PdSnTe₂ in P2₁/m, No. 11 by PET-OMAD-S (machine-learned potential) → volume 27.0 A^3/atom